First-principles data

AlB2-type magnesium diboride [#191], $\mathrm{O_{i}}^{×}$ defect, B-rich case, periodic cell with 24 atoms
functional: MACE-MPA-0 (machine-learned potential)
defect formation energy: -2.39 eV

Al$_7$P$_6$As [#8], $\mathrm{V_{Al}}^{×}$ defect (site 3 of 7), 42 atoms per supercell, pure elements as reference
functional: WC
remark: doubtful: it includes the strain energy of another functional's geometry
defect formation energy: 5.10 eV